ordered Mg0.5Zn0.5S (No. 31) was studied in r²SCAN+rVV10, harmonic, where its root-mean-square displacement of Zn along one axis at 298 K by r2SCAN equals 0.108 Å.